Calculated properties

Ag3As11 (space group Cm) by DSH → calculated smallest direct gap 1.240 eV
caesium bromide (space group P6$_{3}$/mmc), initially wurtzite by MS2 → calculated smallest direct gap 4.658 eV; vs expt.: CsBr (CsCl type, Pm-3m): band gap 7.3 eV (mostly low-temperature values)
CsCuSe (space group Cmcm), +2.4% uniaxial strain along [100], other dimensions held by PBE0+SOC → calculated smallest direct gap 3.366 eV, energy relative to the unstrained cell 1.292 meV/atom, uniaxial stress, positive in tension 0.450 GPa
AgNCO (space group P2$_{1}$/m), ε$_{biax}$ = +2% in the (001) plane, all other strains zero by HISS → calculated smallest direct gap 5.338 eV
InGaS$_{2}$ (space group R3m), +1% strain applied along the [0001] axis by HSE06+D3(BJ) → calculated smallest direct gap 2.053 eV, energy relative to the unstrained cell 0.300 meV/atom, uniaxial stress, positive in tension 0.405 GPa
KCaAs (space group P4/nmm) by hybrid DFT (HSE06) → calculated smallest direct gap 2.215 eV
In$_{3}$GaP$_{3}$As (space group Amm2), under biaxial strain of +1% in the (001) plane by GW (G0W0@r²SCAN) → calculated smallest direct gap 1.163 eV
PbGe$_{2}$SSe$_{2}$ (space group P$\bar{3}$m1) by DFT (r2SCAN) (remark: doubtful: the gap is so narrow that the bands may be crossed or inverted) → calculated smallest direct gap 0.099 eV
ZrSn$_{2}$S$_{4}$Se$_{2}$ (space group P3m1), at 2 GPa by OFR2 → calculated smallest direct gap 1.270 eV
SbNS2Cl6 (space group Immm), at 1 GPa by HISS → calculated smallest direct gap 3.346 eV
methane (space group C2/c), at 8 GPa by hybrid DFT (HSE06) → calculated smallest direct gap 10.00 eV
Ca$_{3}$Al$_{2}$Te$_{6}$ (space group R3), ε$_{biax}$ = -3% in the (0001) plane, all other strains zero by DD-RSH-CAM → calculated smallest direct gap 2.124 eV
Si$_{7}$Ge$_{9}$ (space group P3m1), +2.4% uniaxial deformation along [0001], cell otherwise fixed by hybrid DFT (HSE06) → calculated smallest direct gap 1.032 eV, energy relative to the unstrained cell 7.431 meV/atom, uniaxial stress, positive in tension 4.494 GPa
AgIrS$_{2}$ (space group R3m) by HISS → calculated smallest direct gap 2.088 eV
ZnInAsSe (space group R3m) by WC (remark: doubtful: the gap is so narrow that the bands may be crossed or inverted) → calculated smallest direct gap 0.131 eV
CaZn$_{3}$W$_{4}$O$_{16}$ (space group P2) by DFT (r2SCAN) → calculated smallest direct gap 3.607 eV